DFT results

Q: What does PET-MAD-S 1.6 (machine-learned potential) give for the (101) surface of La2SbO2 in I4/mmm (11.5 Å film) (remark: doubtful: the cells may differ in a second way, such as a distortion that only some of them made, so their differences needn't come from the stated change)?
A: The surface energy is 0.8 J/m2.